r2SCAN-L gives Cs$_2$SO$_3$ in P$\bar{3}$m1, no. 164 a calculated electronic band gap of 4.37 eV.